DFT results

With DFT-r2SCAN, we obtain for Ba₄PtAg [P4/mmm] a ⟨V_Bader⟩(Ba) of 35.6 Å^3, a ⟨V_Bader⟩(Pt) of 48.8 Å^3 and a ⟨V_Bader⟩(Ag) of 52.0 Å^3.
With DFT-r2SCAN, we obtain for SrAu₂Ga [R3̄m] a ⟨V_Bader⟩(Sr) of 19.9 Å^3, a ⟨V_Bader⟩(Au) of 28.5 Å^3 and a ⟨V_Bader⟩(Ga) of 17.9 Å^3.
Calculations on Ti₆AuAs₂ [P6̄2m] with DFT-r2SCAN yield a reflectance at 450 nm of 51 %, a reflectance at 550 nm of 52 %, a reflectance at 633 nm of 59 % and a reflectance at 650 nm of 60 %.
With DFT-HSE06, we obtain for Rb₄NaCe₃O₈ [R3̄m] a maximum absolute site-projected moment within Ce spheres of 0.81 Bohr magnetons.